Crystal, Space group, System, Theory, Remark, Result
SiH3N(CH3)2 dissociation into N(CH3)2 and SiH3 on the Ni-terminated (100) surface of δ-Ni2Si (lattice axes b < a < c), -, -, harmonic transition-state theory on RPBE//rev-vdW-DF2, it probably has a faster way to split, "log10(k_1/s⁻¹), forward step, T = 200 °C 1.7; log10(k_1/s⁻¹), forward step, T = 300 °C 3.7; log10(k_1/s⁻¹), forward step, T = 400 °C 5.1; log10(k_rev/s⁻¹) at 300 °C, per site at unit coverages 3.1; log10 of the reactive uptake coefficient per gas-surface collision at T = 300 °C -5.5"
"methylated amorphous SiO2 (a model of SiOCH), with 2.8 Si-CH3 and 1.4 OH per nm²", -, "methanethiol adsorbed, 1.45 nm² cell", r2SCAN+rVV10, not checked against measurements; one patch of a glass that a learned potential made; the slab may have a lower form, "molecular E_ads, negative for exothermic adsorption -0.55 eV"
CoH(PF2)(PF3)* → CoH(PF2)* + PF3* on Al/Co-terminated CoAl(110), -, -, RPBE//rev-vdW-DF2, this method puts whole depositions too far uphill, "reaction energy E_rxn, non-interacting separate adsorbates 0.02 eV"
InGaZnO4 (R3m) with Si on 11.1% of the Zn sites (1.4×10²¹ cm⁻³), -, "crystal with Ga and Zn in separate layers, periodic array of neutral dopants, at the undoped r2SCAN lattice, no spin-orbit coupling", TASK on r2SCAN geometries, not checked against measurements, electron–dopant scattering potential (rms matrix element × cell volume) for states 0.73 Å⁻¹ apart and 1.51 eV from the band edge 16 eV Å³
amorphous In-Ga-Zn oxide (In:Ga:Zn = 3:1:1), -, "O atom (bonded to 2 In and 2 Zn; 3.29 Å from the defect) at interstitial H (charge +1; as a hydroxyl; nearest metals Zn at 2.4 Å, Zn at 2.4 Å, In at 2.6 Å, Zn at 2.8 Å and Zn at 2.9 Å)", r²SCAN, such values missed their lab check; a learned potential made the glass, ¹⁷O QCC (C_Q) -1.71 MHz; EFG asymmetry parameter η 0.61
the reaction Ta(NH2)Cl* → TaCl* + NH2* on N-terminated ε-TaN(10-11), -, -, harmonic transition-state theory on RPBE//rev-vdW-DF2, -, "log10(k_1/s⁻¹), forward step, T = 200 °C 6.0; log10(k_1/s⁻¹), forward step, T = 300 °C 7.2; log10(k_1/s⁻¹), forward step, T = 400 °C 8.1; log10(k_rev/s⁻¹) at 300 °C, per site at unit coverages 6.7"
"F(ads) on bare Cu(110), atomic adsorption", -, coverage 0.93 per nm², r2SCAN+rVV10, -, "E_def,surf 0.08 eV; adsorbate-surface interaction energy relative to the deformed fragments -4.45 eV; non-local van der Waals contribution to the adsorption energy -0.06 eV; zero-point energy change upon adsorption (ΔZPE) 0.05 eV; maximum harmonic frequency of the adsorbate 440 cm-1"
TiS, P-6m2, r2SCAN structure, r²SCAN, -, "specific Sharvin conductance, (0001) plane 0.0832 ×10¹⁵ S/m²; specific Sharvin conductance, (10-10) plane 0.0821 ×10¹⁵ S/m²; specific Sharvin conductance, (11-20) plane 0.0831 ×10¹⁵ S/m²; specific Sharvin conductance, (10-11) plane 0.0893 ×10¹⁵ S/m²"
NbSi2, P6222, "migration of a lattice Nb atom into a neighboring V_Nb site, 3.25 Å jump with fractional vector 0.5, 0, -0.33", r2SCAN + a wind-force scattering model, this method missed its lab check; its sign is often wrong in transition metals, "electron-wind coefficient K = Z*_wind ρ for current along the jump (negative for a push along the electron flow) -355 uOhm cm; wind effective valence multiplied by resistivity, K, for current flow parallel to c (negative sign for a wind force along the electron flow) -488 uOhm cm; electromigration wind-force coefficient K, Z*_wind·ρ, current ⊥ c (negative when the force is along the electron flow) -244 uOhm cm"
diamond-cubic Ge, Fd-3m, "Cu on Ge's site, in its lowest form at each charge", HSE06, the spin is unsure; a charge isn't stable at this strain, "charge transition level ε(0/-1) relative to the VBM at -2% biaxial strain in the (001) plane, most favorable defect orientation -0.103 eV; charge transition level ε(0/-1) relative to the VBM at +2% biaxial strain in the (001) plane, most favorable defect orientation -0.229 eV"
"Al0.75Sc0.25N, layered hexagonal, buckling suppressed by constraint, Y dopant on 16.7% of cation sites", -, "clamped to the wurtzite phase's (0001) plane at -2% biaxial strain, one quasi-random Al28Sc12Y8N48 cell", r2SCAN+rVV10, -, effective coordination number of nitrogen 3.2; mean interatomic distance from N to its bonded neighbors 1.906 angstrom
a regular As-As bond near the interface of Al2O3 on As-terminated In0.5Ga0.5As(001), -, "1.2 Å into the In0.5Ga0.5As from interface 1, the upper As-terminated (001) face of In0.5Ga0.5As against Al2O3, total charge 0, reaction: among the atoms of As-As + H2, a step that breaks As-As and H-H and forms As-H and As-H", HSE06, one path at one site in one model; not checked against measurements, energy change from the isolated neutral site and gaseous H2 to the initial state 0.27 eV; energy of the reaction-path end point relative to the neutral site and H2 at infinite separation 0.58 eV
amorphous InGaZnO4 (cooled at 270 K/ps), -, "O atom (of a hydroxyl; neighbours Zn at 2.03 Å (which has 4 O), Zn at 2.07 Å (4 O), In at 2.33 Å (6 O); H at 0.965 Å; 0.97 Å from the defect) at interstitial H (charge +1; as a hydroxyl; nearest metals Zn at 2.6 Å, Zn at 2.6 Å, Zn at 2.7 Å, In at 2.9 Å and Ga at 3.1 Å)", r²SCAN, such values missed their lab check; a learned potential made the glass, ¹⁷O QCC (C_Q) -6.98 MHz; EFG asymmetry parameter η 0.38
Ti in place of one Si atom 1.5 Å below the Si-terminated IrSi(011) surface, -, axes b < a < c, r2SCAN+rVV10 on rescaled rev-vdW-DF2 geometries, "the same calculation in rev-vdW-DF2 missed its lab check on pure metals; a whole plane shifted sideways, so it may depend on the slab's size", formation energy of substitutional Ti on the Si site (referenced to the elemental solids) 0.38 eV
"NH2/NH-terminated amorphous Si3N4 (4.3 NH2/nm², 4.3 NH/nm²)", -, "reaction N-H* + MoCl5 → N-MoCl4* + HCl at a full inhibitor layer of butanoic acid (bound by nPrCOOH + NH2* → C4H7O2* + NH3; 4.3 per nm²), less one molecule per cell,, 1.16 nm² cell, gas at 10 Pa", transition-state theory on optB88-vdW//r2SCAN+rVV10, "not checked against measurements; from a constrained structure, not a true saddle; its edge-sharing tetrahedra may be unusually reactive; one patch of a glass that a learned potential made; the separated products may be too high; the slab has a lower form; the true top may be higher; with estimated vibrations", "log10 of the net turnover frequency in s⁻¹ at 250 °C, neglecting competing reactions -4.7; log10 of the net turnover frequency in s⁻¹ at 400 °C, neglecting competing reactions -3.7; log10 of the net turnover frequency in s⁻¹ at 550 °C, neglecting competing reactions -3.3"
wurtzite Al0.67Sc0.33N with Mg on 18.8% of the cation sites and compensating vacancies on 6.25% of the N sites, -, "stress-free, one quasi-random Al23Sc16Mg9N45 cell", r2SCAN+rVV10, -, V per cation 24.25 Å^3; c-to-a ratio 1.471; u_avg (wurtzite internal parameter) 0.4137
gaseous CoF2Cl, -, name: chlorodifluorocobalt, ωB97X-D3(BJ), -, Hirshfeld partial charge on cobalt 0.61 e; per-atom F Hirshfeld charge -0.24 e; Hirshfeld partial charge on chlorine -0.13 e; Hirshfeld ρ_s(Co) 3.06; Hirshfeld spin population per F atom 0.29; Hirshfeld ρ_s(Cl) 0.35
RuAl, Pm-3m, "step running along the [1-11] direction on the (110) facet, unreconstructed, one layer high, from the vicinal (6 5 -1) surface with terraces 13.4 Å wide", LDA on rescaled PBEsol geometries, such dipoles came out smaller than the few measured ones, electric dipole moment of one repeat length of step (positive for work function change ΔΦ < 0) 0.081 D
"GaAs:Si (F-43m, N_Si = 6.9×10²⁰ cm⁻³, 3.12% of Ga sites)", -, "periodic array of neutral dopants, at the undoped r2SCAN lattice, no spin-orbit coupling", LAK on r2SCAN geometries, not checked against measurements; the sampled k-points may miss some valleys, E_F − E_CBM 0.583 eV
a-InGaZnO (In:Ga:Zn = 5:1:3), -, O atom (of those within 4 Å) whose 1s level changes most at an O vacancy holding two H (charge 0), LAK on r2SCAN geometries, such values missed their lab check; a learned potential made the glass; some sites include a lasting rearrangement of the glass, "mean abs(C_Q) of ¹⁷O over 4 sites 2.85 MHz; ¹⁷O C_Q magnitude (min of 4 sites) 1.80 MHz; maximum magnitude of the ¹⁷O quadrupolar coupling constant C_Q over 4 sites 4.51 MHz; site-to-site variation in the absolute ¹⁷O quadrupole coupling constant C_Q (1σ, 4 sites) 1.27 MHz"
gas-phase reaction LiH → Li + H, -, -, ωB97M(2)//PBE0-D3(BJ), not checked against measurements, bond dissociation enthalpy at 298 K 234.2 kJ/mol
SiMe3(NHSiMe3) adsorbed on bare InP(110), -, "coverage 0.68 per nm², intact", r2SCAN+rVV10, -, "E_def,surf 0.27 eV; distortion energy of the adsorbate, E_dist,ads 0.52 eV; adsorbate-surface interaction energy relative to the deformed fragments -1.81 eV; non-local van der Waals contribution to the adsorption energy -0.62 eV"
"wurtzite-phase ZnO(0001), hydroxylated at 5.6 bridging OH per nm², with a subsequently adsorbed load of 0.9 HF per nm²", -, 1.08 nm² cell, r2SCAN+rVV10, "a rebuilt layer, which a real surface needn't reach; from a provisional projection; the polar slab has an unscreened field", "mean H-O ICOHP for added H bonded to 1 O -9.05 eV; mean ICOBI per H–O bond, added H with 1 O neighbours 0.72"
pair of neutral Cr and Sb atoms in vacuum, -, "lowest electronic state found, head-on collision, by centre-of-mass energy", scalar-relativistic ωB97M-V, not checked against measurements, distance of closest approach at 1 eV 1.989 angstrom; distance of closest approach at 3 eV 1.872 angstrom; distance of closest approach at 10 eV 1.661 angstrom; distance of closest approach at 30 eV 1.413 angstrom; distance of closest approach at 100 eV 1.125 angstrom; distance of closest approach at 300 eV 0.858 angstrom